Simulation summary

According to LDA, an anatase-type TiO2–SnO2 superlattice with (001) stacking (2 and 1 cation planes in turn, stress-free, space group I41/amd, the ideal anatase cell's axes a ≤ b, single domain at 0 K and fixed strain) (remark: the same calculation in r2SCAN+rVV10 missed its lab check) has a k value normal to the layers between fields of ±1 MV/cm of 16.0, a polarization change ΔP⊥ under 1 MV/cm applied normal to the layers of 1.33 μC/cm² and a stored energy density at an out-of-plane field of 1 MV/cm of 0.66 J/cm³. At the B2GP-PLYP-D3(BJ)//ωB97X-D3(BJ) level, gaseous MnCp(CO)2(NCMe) (name: (acetonitrile)dicarbonyl(cyclopentadienyl)manganese) (remark: not checked against measurements; spin-contaminated) shows a VDE of the anion (dissociated into weakly bound fragments) of 1.75 eV. At the r²SCAN+rVV10 level, a C atom (in C6H16O4V; bonded to H, O and 2 C; one of 2 alike) of the adsorbed product of the step O-VO(OiPr)2* + H2O → O-V(OH)2(OiPr)2* (earlier: VO(OiPr)3 binds at O-H and loses OiPr as iPrOH) on silanol-terminated SiO2 (α-cristobalite, (101) face) with 4.9 single ≡Si–OH sites per nm² (coverage 0.61 per nm²) (remark: the product may have lower forms) shows a r(C-H) of 1.09 angstrom, a r(C-O) of 1.45 angstrom, a r(C-C) of 1.51 angstrom and a height along the surface normal, measured from the adsorbate-free slab's topmost heavy atom of 2.3 angstrom. At the HSE06 level, interstitial Ta in zinc-blende GaAs (space group F-43m) (charge +2, spin 3/2, about Td symmetry) shows a spin population summed over all As atoms of 0.78 electrons, a spin population summed over all Ga atoms of 0.37 electrons and a spin population summed over all Ta atoms of 1.84 electrons. At the rev-vdW-DF2 level, the reaction HCOOH* → COOH* + H* on Ru(0001) precovered with 1.9 (Cp) per nm² (1.59 nm² cell) (remark: this method missed its lab check on clean surfaces' barriers; any barrier to entering the layer is left out) shows an ETS relative to the gas-phase reactant of -0.57 eV. At the r²SCAN+rVV10 level, single Cs atom on freestanding 1H-WSe2 monolayer with two adjacent Se vacancies in the top Se layer (remark: this method missed its lab check) shows an adsorption energy at the most stable site, relative to the isolated atom (positive = bound) of 2.75 eV, a relative energy of the permeation transition state (reference: isolated atom) of 7.34 eV, an energy change on moving one Cs atom from the bulk to its most stable site of -1.97 eV, an ETS for penetration vs. bulk Cs of 8.12 eV, an energy of the lowest-energy site referenced to the adatom on the pristine sheet of -1.29 eV and a ΔETS for passing through the sheet (ref. adatom on pristine sheet) of 8.80 eV. According to DD-RSH-CAM, substitutional Ru on the Al site in Al3GaP4 (space group P-43m, no. 215) (an ordered alloy) (remark: less sure for a partly filled d or f shell; a charge may not be stable) has a (-/2-) charge transition level above the VBM of 2.25 eV and a (-/2-) charge transition level below the CBM of 0.21 eV. At the PBEsol on HSE06 geometries level, a vacancy–Hf defect pair (V_Al–Hf_Al) in sapphire (Al2O3) (charge -1, spin 1/2, about C1 symmetry, nucleus: Al with 6 O at 1.88 to 1.94 Å, part of the defect, 3.66 Å from the atom with the most spin) shows a ²⁷Al nuclear quadrupole coupling constant (NQCC) of 3.95 MHz and a N↑ − N↓ in the atom's Voronoi cell of 0.000 electrons. At the HSE06//r²SCAN+rVV10 level, initially clean β-Si3N4(10-10) with 9.1 H/nm² adsorbed (1.32 nm² cell) (remark: a rebuilt layer, which a real surface needn't reach) shows a ΔV_vac relative to the unmodified surface, referenced to the bulk-like potential in the slab interior of -1.45 eV. According to HSE06-D3(BJ)//r²SCAN+rVV10, the reaction SnH2* → Sn* + H2(g) (elimination from an adsorbed fragment; the group's H leaves with one of its own H atoms) bridging the two atoms of one dimer (Ge and Ge) on otherwise unpassivated Ge(001)-(2×1) (2.56 nm² cell) (remark: not checked against measurements; the surface rearranged as it relaxed) has an E_act, measured from the start of the reaction coordinate of 0.89 eV and an Eb,rev referenced to the adsorbed products of 0.73 eV. At the r²SCAN+rVV10 level, initially bare Al(100), after adsorbing 9.4 S per nm² (1.27 nm² cell) (remark: a rebuilt layer, which a real surface needn't reach; this method missed its lab check on level shifts) shows a work function (WF) of 4.78 eV and a work function change relative to the unmodified surface of 0.36 eV. According to r²SCAN, a Ga atom (with a share of the trapped electrons; neighbours O at 1.83, 1.99 and 1.99 Å; nearest metal Zn at 2.52 Å; 3.05 Å from the defect) at interstitial H (charge -1; as a hydroxyl; nearest metals Zn at 2.3 Å, Zn at 2.5 Å, Zn at 2.6 Å, Zn at 2.6 Å and Ga at 2.8 Å) in amorphous gallium zinc oxide with an atomic Ga:Zn ratio of 1:1 (remark: such values missed their lab check; a learned potential made the glass; metals trap two of the electrons) has a ⁷¹Ga quadrupolar coupling constant C_Q of -26.0 MHz and a quadrupolar asymmetry of 0.38. According to r²SCAN, an O atom (bonded to 3 Ga; 1.72 Å from the defect) at an O vacancy (charge +2; the missing O was bonded to 3 Ga; nearest metals Ga at 1.9 Å, Ga at 1.9 Å, Ga at 2.0 Å, Ga at 3.5 Å and Ga at 3.6 Å) in amorphous indium gallium oxide with an atomic In:Ga ratio of 1:5 (remark: not checked against measurements; a learned potential made the glass; without the cell's charged background, about 0.2 eV higher per unit of positive charge; with the core hole its sign may differ) has an initial-state ΔBE(O 1s) vs. the O mean in the defect-free film of -0.20 eV and an initial-state oxygen 1s core-electron binding energy minus that of the same atom without the defect of -0.14 eV. At the r²SCAN+rVV10//rev-vdW-DF2 level, the reaction AlH2(N(CH3)3)* → AlH2* + N(CH3)3* on Al-terminated D023-ZrAl3(110) (remark: this method puts whole depositions too far uphill) shows a reaction energy at infinite separation of the adsorbed species of 0.12 eV. According to LC-ωPBE-D3(BJ)/SMD//B3LYP-D4, the reaction of the OH⁻ anion with Si(GeH3)(OH)2–GeH3 (model compound for SiGe) that cleaves the Si–Ge linkage in water (2 further explicit waters, etchant at 1 mol/L, associative path) (remark: this method missed its lab check; in ωB97M-V/SMD it lies below a neighboring minimum, so is no barrier from that side) has a free energy of the second transition state (Si–Ge bond breaking) relative to the isolated reactants at 25 °C of 7.2 kJ mol⁻¹. According to LAK ΔSCF on r²SCAN geometries, a Ga atom (with a share of the trapped electrons; neighbours O at 1.87, 1.89 and 1.91 Å; nearest metal Ga at 2.53 Å; 2.46 Å from the defect) at interstitial H (charge -1; as a hydroxyl; nearest metals Ga at 2.5 Å, Ga at 2.6 Å, In at 2.6 Å, Ga at 2.8 Å and In at 2.8 Å) in amorphous indium gallium oxide with an atomic In:Ga ratio of 1:2 (remark: not checked against measurements; a learned potential made the glass; metals trap two of the electrons, and in HSE06 such forms are almost never as stable as charge +1; includes a lasting rearrangement of the glass; without the cell's charged background, about 0.2 eV higher per unit of positive charge) has a Ga 2p BE shift vs. mean Ga BE of the defect-free film of -0.55 eV. According to r²SCAN+rVV10//rev-vdW-DF2, the reaction Co(iPr-amd)2* + H* → Co(iPr-amd)* + HiPr-amd* on Co/Si-terminated CoSi(100) precovered with 10.2 H per nm² (1.56 nm² cell, HiPr-amd: N,N'-diisopropylacetamidine, iPr-amd: N,N'-diisopropylacetamidinate) (remark: the same calculation in rev-vdW-DF2 missed its lab check on clean surfaces' barriers; the barrier may be far too high, as the path may not begin at the reactant's lowest pose; close to its periodic image, so may depend on the cell's size; the clean surface was searched harder than the layer; the slab's lower magnetic state isn't used; the clean surface's cell may differ in width; it binds differently on the clean surface) has a ΔEa,app (covered − clean), with gas-phase reference states of 2.65 eV. According to HSE06 on r²SCAN geometries, an O atom (bonded to 3 In and 1 Zn; 3.29 Å from the defect) at interstitial H (charge -1; as H on metal; nearest metals Zn at 1.6 Å, Zn at 1.8 Å, Zn at 3.0 Å, Zn at 3.6 Å and Ga at 3.7 Å) in In-Ga-Zn oxide (amorphous, 3:1:2 metal atomic ratio) (remark: such values missed their lab check; a learned potential made the glass; usually not the lowest form at this charge; includes a lasting rearrangement of the glass) has a ¹⁷O quadrupole coupling C_Q (eQV_zz/h) of -1.30 MHz. According to r²SCAN on HSE06 geometries, B on Si's site next to Si on Hf's site in HfSiO4 (space group I41/amd) (charge -2, spin 1/2, about Cs symmetry, nucleus: O with 2 Si at 1.63 to 1.80 Å and 1 Hf at 2.38 Å, 1.8 Å from the atom with the most spin) has a ¹⁷O quadrupole coupling constant of -4.22 MHz and a N↑ − N↓ in the atom's Voronoi cell of 0.051 electrons. At the LDA level, ZrSSe on SnS2 with the Se plane at the interface (Se-Zr-S upward), sliding from AbC AbC to AbC BcA stacking (sites lettered from the bottom, anions in capitals, strained to a common lattice) (remark: not checked against measurements) shows a maximum lateral shear stress between the layers, starting from AbC AbC stacking of 644 MPa. According to rev-vdW-DF2//r²SCAN+rVV10, the etch step HCl(g) → Cl (on 2 Ga) + H (on 1 O) (HCl splitting its H-Cl bond, starting over Ga and O) on pristine (010) facet of β-phase Ga2O3 (1.37 nm² cell) (remark: not checked against measurements; the surface is metastable, as it has a lower form) has a product energy relative to the separated reactants of -2.23 eV and an energy change for the same dissociation from isolated reactants to the lowest-energy product found, in any bonding arrangement of -2.46 eV. According to r²SCAN+rVV10//rev-vdW-DF2, CHCHCH/Ni2Al3(10-11) (Al-terminated) (remark: the same calculation in rev-vdW-DF2 missed its lab check) has a ΔE_form (ref. CH4(g) and H2(g)) of 2.65 eV. At the r²SCAN+rVV10 level, aluminum-doped antipolar orthorhombic Pbca ZrO2 with 12.5% of cation sites taken by Al, 3.12% of O sites vacant for charge compensation and dopants filling consecutive adjacent cation planes normal to the polar-phase c axis (stress-free, Zr28Al4O62 cell) shows an effective coordination number of aluminum of 5.2, a mean bond length around Al of 1.917 angstrom, an effective coordination number of zirconium of 6.7, a mean bond length around Zr of 2.140 angstrom, an effective coordination number of oxygen of 3.3 and a mean bond length around O of 2.104 angstrom. According to r²SCAN+rVV10//rev-vdW-DF2, the loss of one O atom from adsorbed CH3C(N)NCH2O to the Cu(111) surface, leaving CH3C(N)NCH2* and O* (remark: not checked against measurements) has a reaction energy at infinite separation of the adsorbed species of 0.56 eV. According to HISS, an O vacancy with added Cl near the interface of Si4O5N2 on Si(001) (0.3 Å into the amorphous Si4O5N2 from interface 1) (remark: one site in one model; the passivant doesn't stay bonded at the defect; its depth differs with its charge; not checked against measurements) has a binding energy Eb with respect to a free Cl atom (EF at the Si CBM, Eb > 0 if bound) of 2.28 eV. According to harmonic transition-state theory on r²SCAN+rVV10//rev-vdW-DF2, Al(CH3CH(CH2)CH3)2Cl* → Al(CH3CH(CH2)CH3)2* + Cl* on the Al/Ru-terminated RuAl(110) surface (remark: the same calculation in rev-vdW-DF2 missed its lab check on barriers; the slab's lower magnetic state isn't used) has a log10 of the forward rate constant in s⁻¹ at 200 °C of 9.4, a log10 of the forward rate constant in s⁻¹ at 300 °C of 10.1, a log10 of the forward rate constant in s⁻¹ at 400 °C of 10.5, a log10 of the backward rate constant in site⁻¹ s⁻¹ at 300 °C and unit coverages of 10.7 and a base-10 logarithm of the reactive sticking coefficient at 300 °C of 0.0. According to GGA-PBEsol, a single Cr adatom at a densely packed step edge of W(110) (remark: functionals disagree on its spin) has an energy change for attachment to the step from the lower terrace, relative to the terrace site of -0.511 eV. According to rev-vdW-DF2, Rh(acac)3* ⟶ Rh(acac)2* + acac* over Rh(111) at a precoverage of 3.2 C2H5 nm⁻² (1.57 nm² cell, acac: acetylacetonate) (remark: DFT didn't follow the whole path) has a Rh-O bond length in the transition state (breaking bond) of 2.22 angstrom, a magnitude of the imaginary frequency at the transition state in the rigid-slab approximation of 192 cm-1, a net charge on the adsorbate at the saddle point (Bader partitioning) of -0.99 e and a zero-point energy correction to the forward activation energy of -0.08 eV. At the r²SCAN level, an O atom (bonded to 2 Ga and 1 Zn; 3.31 Å from the defect) at an O vacancy (charge +2; the missing O was bonded to 1 Ga and 2 Zn; nearest metals Zn at 2.0 Å, Ga at 2.0 Å, Zn at 2.2 Å, Ga at 3.2 Å and Zn at 3.2 Å) in amorphous gallium zinc oxide with an atomic Ga:Zn ratio of 1:2 (remark: not checked against measurements; a learned potential made the glass; includes a lasting rearrangement of the glass; without the cell's charged background, about 0.2 eV higher per unit of positive charge; with the core hole its sign may differ) shows an initial-state ΔBE(O 1s) vs. the O mean in the defect-free film of 0.21 eV and an initial-state oxygen 1s core-electron binding energy minus that of the same atom without the defect of 0.14 eV. According to DD-PBE0 on HSE06 geometries, a Zn–Al defect pair (Zn_Ga–Al_Ga) in GaN (charge 0, spin 1/2, about C1 symmetry, nucleus: N with 3 Ga at 1.91 to 1.95 Å and 1 Zn at 1.98 Å, 3.34 Å from the atom with the most spin) (remark: the sign means little, as η is near 1) has a ¹⁴N NQCC of -0.66 MHz. At the ωB97M-V/C-PCM//B3LYP-D4 level, the silicon nitride wet-etch step in which aqueous H3O⁺ breaks the Si-N bond of the model cluster SiF3-NHSiH3 by acid hydrolysis (1 further explicit water, etchant at 1 mol/L, associative path) (remark: this method missed its lab check; the change with temperature is unreliable; with so few waters the barrier may be far off; ωB97M-V's Si-N barriers are far below those from measured etch rates) shows a decadic logarithm of the Eyring–Polanyi rate per bond in s⁻¹ at 80 °C with etchant at 1 mol dm⁻³ of 5.2 and a decadic logarithm of the Eyring–Polanyi rate per bond in s⁻¹ at 160 °C with etchant at 1 mol dm⁻³ of 5.3. At the G0W0@ωB97X-D3(BJ)//ωB97X-D3(BJ) level, gaseous RuBr2(CO) (name: dibromo(carbonyl)ruthenium) (remark: not checked against measurements) shows a binding energy of the occupied level numbered 1 from the HOMO, degenerate sets counted once of 9.2 eV, a binding energy of the occupied level numbered 2 from the HOMO, degenerate sets counted once of 9.7 eV, a binding energy of the occupied level numbered 3 from the HOMO, degenerate sets counted once of 10.5 eV, a binding energy of the occupied level numbered 4 from the HOMO, degenerate sets counted once of 10.8 eV, a binding energy of the occupied level numbered 5 from the HOMO, degenerate sets counted once of 11.0 eV and a binding energy of the occupied level numbered 6 from the HOMO, degenerate sets counted once of 11.0 eV.